Simulation summary

compound  space group  system  theory  remark  result
rhombohedral Al4C3  -  shear strain of +2.25% between the [0001] and [11-20] directions  HSE06  -  computed smallest direct gap 2.900 eV; hole mass (harmonic mean over directions) 0.707 m_e; energy relative to the unstrained cell 2.099 meV/atom; shear stress 2.619 GPa
Ir1 Pd5 Si3  I-4m2, no. 119  -  LDA  -  energy of formation -0.68 eV/atom
Br2 Cu1 H4 O4 Pb2  P4mm, no. 99  in the unit cell of H4Pb2CuO4Cl2  PBEsol  -  reflectance at 589 nm 17.23 %; refractive index at 589 nm 2.419; extinction coefficient at 589 nm 0.034; refractive index at 193 nm 2.183; extinction coefficient at 193 nm 1.612
Ga2 N3 Sc1  Amm2, no. 38  -  HSE06  -  computed smallest direct gap 1.978 eV
pyrochlore Bi2Sn2O7  Fd-3m, no. 227  (110) plane strained biaxially by +2%, remaining dimensions unchanged  r2SCAN  doubtful  hole mass (harmonic mean over directions) 3.338 m_e
Fe1 Hf2 Pt1 Sb2  I-42d, no. 122  -  HSE06  -  energy of formation -0.68 eV/atom
HfSn2S6  C2/m  -  r2SCAN+D3(BJ)  -  energy of formation -0.98 eV/atom
Bi3InS6  R3m  at 1.5 GPa  r2SCAN+D3(BJ)  -  change in volume -3.760 %